DFT results

We ran r2SCAN+rVV10 on a wurtzite AlN(0001) capacitor with short-circuited W(110) electrodes (8 cation planes thick, bcc W strained to fit the film, abrupt single-domain model, polarized from bottom to top, with one N moved from the film's outermost layer into the electrode at the bottom interface, one per 42 Å², neutral cell) (remark: not checked against measurements) and found that its distance from the emptied site to the nearest W (after relaxation) is 1.95 Å, its distance from the emptied site to the nearest N (after relaxation) is 2.88 Å, its distance from the emptied site to the nearest Al (after relaxation) is 1.65 Å and its distance from the moved N to the nearest W (after relaxation) is 1.93 Å.